Calculated properties

1. trigonal HfZnN2(01-11) surface (#156): r2SCAN meta-GGA surface energy 1.49 J/m²
2. monoclinic SnCd30Se16S16(0 1 0) surface (#8): r2SCAN+rVV10 surface energy 0.53 J/m²
3. cubic Cd2P5(1 1 1) surface (#216): r2SCAN meta-GGA (remark: may be polar) surface energy 0.69 J/m²
4. TaNbC2 (P63/mmc), (10-11) surface: r2SCAN meta-GGA surface energy 2.51 J/m²
5. monoclinic AlMg2CuTe4(2 1 0) surface (#7): r2SCAN+rVV10 surface energy 0.46 J/m²
6. Na4Li3Ag2Mg3Te8 (P1), (011) surface: r2SCAN meta-GGA (remark: perhaps lowered by a distortion) surface energy 0.30 J/m²
7. tetragonal SnGe4Si5(1 0 0) surface (#82): r2SCAN meta-GGA surface energy 1.32 J/m²
8. triclinic RhNi3As4Se4(1 0 0) surface (#1): r2SCAN meta-GGA surface energy 0.46 J/m²
9. MgZrAl2 (P4/mmm), (100) surface: r2SCAN meta-GGA surface energy 1.50 J/m²
10. trigonal AlBiTeO6(10-10) surface (#163): r2SCAN meta-GGA surface energy 1.02 J/m²
11. tetragonal Al4Sb3As(1 1 0) surface (#121): r2SCAN+rVV10 surface energy 0.79 J/m²
12. Pt8Al (I4/mmm), (211) surface: r2SCAN meta-GGA surface energy 1.93 J/m²